crystal; functional; lattice thermal conductivity along a at 300 K by the Boltzmann equation in r2SCAN [W/(m K)]; lattice thermal conductivity along b at 300 K by the Boltzmann equation in r2SCAN [W/(m K)]; lattice thermal conductivity along c at 300 K by the Boltzmann equation in r2SCAN [W/(m K)]; free path beyond which half of the heat is carried at 300 K by the Boltzmann equation in r2SCAN [nm]; mean lattice thermal conductivity with one isotope of each element at 300 K by the Boltzmann equation in r2SCAN [W/(m K)]; share of the heat-carrying phonons' scattering that is by four-phonon collisions at 300 K by the Boltzmann equation in r2SCAN [%]
ilmenite NaNbO₃; r2SCAN; 6.13; 6.13; 2.90; 22.8; 5.05; 7.0